aqueous species MoOF(OH)₄²⁻, distorted octahedral, doublet / B3LYP-D4/C-PCM with no outer waters / Mo–F bond length 2.118 Å / Mo–O(oxo) bond distance 1.713 Å / shortest Mo–O(hydroxo) bond distance 2.006 Å / greatest molybdenum–oxygen distance to coordinated OH⁻ 2.060 Å
[MoO₂F₂(H₂O)₂] in water, distorted octahedral, singlet / B3LYP-D4/C-PCM with no outer waters / Mo–F bond length 1.906 Å / Mo–O(oxo) bond distance 1.693 Å / minimum Mo–O(H2O) bond distance 2.322 Å / maximum Mo–O(water) bond length 2.357 Å